Computed values

Calculations on NO on the Al-terminated (110) surface of Al3Ta with rev-vdW-DF2 yield a nearest-neighbour N_ads–Al_surf distance of 1.85 Å, a nearest-neighbour N_ads–Ta_surf distance of 2.07 Å, a nearest-neighbour O_ads–Al_surf distance of 1.78 Å and a d_N–O of the adsorbed species of 1.46 Å.
With rev-vdW-DF2, we obtain for NH2 on clean NiAl(110) (molecular adsorption, coverage 1.08 nm⁻²) a shortest interfacial N-Al bond, adsorbate N to substrate Al of 1.92 Å.
Calculations on SiN on the Al-terminated (110) surface of Al3Ti with rev-vdW-DF2 yield a nearest-neighbour N_ads–Al_surf distance of 1.89 Å, a nearest-neighbour N_ads–Ti_surf distance of 2.22 Å, a nearest-neighbour Si_ads–Al_surf distance of 2.59 Å, a nearest-neighbour Si_ads–Ti_surf distance of 2.73 Å and a d_N–Si of the adsorbed species of 1.78 Å.
With r2SCAN+rVV10, we obtain for NH3 adsorbed on OH-terminated amorphous Al2O3 (7.2 OH nm⁻²) (molecular adsorption, coverage 0.90 nm⁻²) (remark: one small patch, and a learned potential made the glass; the surface is metastable, as it has a lower form) a shortest interfacial N-Al bond, adsorbate N to substrate Al of 2.04 Å and a largest-magnitude change in N-H bond length on adsorption (signed) of 0.003 Å.